Calculations on ordered W$_{0.75}$Mo$_{0.25}$O$_{3}$ in I4mm, #107 ((001) in-plane biaxial strain of +2.4%) with DFT (PBEsol) (remark: doubtful: the gap is so narrow that the bands may be inverted) yield a hole conductivity effective mass (directional harmonic mean) of 1.746 m_e.
With DFT (PBE), we obtain for ordered GeS$_{0.5}$Se$_{0.5}$ in P2$_{1}$/m, #11 (under +4.5% shear between [100] and [010]) a hole conductivity effective mass (directional harmonic mean) of 0.492 m_e.
Calculations on ordered Sc$_{0.5}$Al$_{0.5}$N in R-3m, #166 ((11-20) in-plane biaxial strain of -1%) with vdW-DF-cx yield a hole conductivity effective mass (directional harmonic mean) of 0.493 m_e, an E$_{strain}$ of 3.355 meV/atom and a mean in-plane stress σ$_{∥}$ (positive = tensile) of -5.545 GPa.
Calculations on alpha-MoO$_{3}$ in Pnma, #62 (under +3.6% shear between [010] and [100]) with DFT-LDA yield a hole conductivity effective mass (directional harmonic mean) of 1.606 m_e, an E$_{strain}$ of 2.132 meV/atom and a shear stress of 1.606 GPa.